First-principles data

An O atom (neighbours Ga at 1.82 Å (which has 4 O), Ga at 1.89 Å (3 O), In at 2.06 Å (5 O); 3.01 Å from the defect) at an O vacancy (charge 0; the missing O was bonded to 2 In, 1 Ga and 1 Zn; nearest metals Ga at 1.4 Å, Zn at 1.6 Å, In at 2.5 Å, In at 2.9 Å and Ga at 3.1 Å) in a-InGaZnO4 (low density, 5.53 g/cc) was studied in r2SCAN ΔSCF (remark: not checked against measurements; a learned potential made the glass), where its ΔBE(O 1s) relative to the O mean in the defect-free film equals 0.54 eV.